DFT results

crystal; space group; system; functional; remark; result; experiment
Ag2CdSiTeSe3; Cm; -; r2SCANh; -; calculated VBM–CBM gap 1.2 eV; -
Sr₅Ga₂Ge; I4/mcm; -; r2SCAN; -; "ρ_calc 3.96 g/cm3; decomposition energy (negative if stable) 39 meV atom⁻¹; cohesive energy 2.78 eV atom⁻¹; total density of states (TDOS) at E_F 0.48 per eV per atom"; -
AlSb(112̄0) surface; P6₃mc; -; r2SCAN; -; VBM depth below vacuum 5.2 eV; AlSb (F-43m): ionisation energy = 5.2 eV
ZnGa₂Se₂S₂; P4̄2m; -; G0W0 with spin-orbit coupling; -; calculated VBM–CBM gap 2.8 eV; -
Ca₂As₂O₇(011) surface; C2/c; -; r2SCAN; -; surface energy per unit area 0.8 J/m²; -
Mn₃Co₄Al(110) surface; I4/mmm; -; r2SCAN; -; surface energy per unit area 2.2 J/m²; -
Na₄(BH₄)₃Br; P2/c; -; HSE06; -; calculated VBM–CBM gap 7.0 eV; -
VO(AsO4); P4/n; (001) surface; r2SCAN+rVV10; -; "IE (semilocal DFT) 9.10 eV; electron affinity (semilocal DFT) 6.75 eV"; -
Ir13Ga12Si16; Pm-3m; -; r2SCAN; -; "ρ_calc 10.12 g/cm3; decomposition energy (negative if stable) 9 meV atom⁻¹; cohesive energy 5.46 eV atom⁻¹; total density of states (TDOS) at E_F 0.27 per eV per atom"; -
Na₃CuGa₄Si₈O₂₄; P2; -; r2SCAN; -; volume per atom 10 A^3/atom; -
Ru₃IrTe₈; R3̄; -; r2SCAN; -; "ρ_calc 9.41 g/cm3; decomposition energy (negative if stable) 20 meV atom⁻¹; cohesive energy 4.05 eV atom⁻¹; total density of states (TDOS) at E_F 0.28 per eV per atom"; -
Mo₁₆Ga₅Al₇B₁₆(001) surface; Cmm2; slab: large; BEEF-vdW, on RPBE's structures; -; BEEF-vdW-computed energy of adsorption for CO -0.41 eV; -
SrSi4O9; P-6c2; -; HSE06; -; smallest vertical energy difference, up to 5 eV, between the electron band and the next band near the conduction band edge in HSE06 1.25 eV; -
SrLaIn₂As₃; P6₃mc; -; r2SCAN+rVV10; -; "ρ_calc 5.63 g/cm3; cohesive energy 4.00 eV atom⁻¹"; -
Ba₅Pt₂Ga₂O₅; I4/mmm; -; PBEsol; -; "ρ_calc 7.79 g/cm3; decomposition energy (negative if stable) 28 meV atom⁻¹; total density of states (TDOS) at E_F 0.14 per eV per atom"; -
Ti₃GeSi₂; Pnma; -; r2SCAN; -; net spin moment 0.0 μB per atom; -
AgCuSe; Cmcm; -; r2SCAN; -; formation energy from the elements -0.1 eV atom⁻¹; -
CoSbS; Pca21; (010) surface; the study of adsorption in HSE06+D4 (starting from r2SCAN+rVV10's structures); -; HSE06-D4 adsorption energy of CO -1.69 eV; -
Dy₂W₃O₁₂; R3̄c; -; HSE06; 4f levels left out; "calculated minimum vertical gap between the valence and conduction bands 6.21 eV; calculated E_gap with SO coupling 6.12 eV"; -
Fe₂RhBO₆; Pnma; -; r2SCAN+U; -; "overpotential for water oxidation to O₂ 0.34 V; reaction Gibbs energy ΔG of the OH-to-O step 1.47 eV; ΔG_OH* 0.42 eV"; -
PaB₂C; I4₁/amd; -; r2SCAN; -; B_0 217 GPa; -
FePd₆(203̄) surface; C2/m; -; r2SCAN; -; work function 4.8 eV; -
MgCdZn₂Be₄Te₈; P1; -; r2SCAN; -; net spin moment 0.0 μB per atom; -
PoO(TeO₃); Pnma; -; HSE06 with spin-orbit coupling where it matters, over all directions; -; electron band mass 0.64 m_e; -
Li2WO4·H2O; P21; -; r2SCAN; -; B_0 23 GPa; -
MgCuZn(001) surface; Imma; -; r2SCAN; -; work function 4.1 eV; -
LaGaN(100) surface; P4/nmm; -; LDA; -; surface energy per unit area 1.0 J/m²; -
Rb₂Zn₂ThSeS₄; C2/m; -; r2SCAN; -; net spin moment 0.0 μB per atom; -
Pd₄Pt₂SnSi₂; Pm; -; r2SCAN; -; B_0 184 GPa; -
GeO(SeO4); C2/c; -; r2SCAN; -; volume per atom 12 A^3/atom; -
La₂SiTe₂; P2₁/m; -; r2SCAN; -; volume per atom 33 A^3/atom; -
SrHPO₄; P1̄; -; HSE06; -; formation energy from the elements -2.5 eV atom⁻¹; SrHPO4 (phase not stated): formation enthalpy = -431.3 kcal/mol (298 K)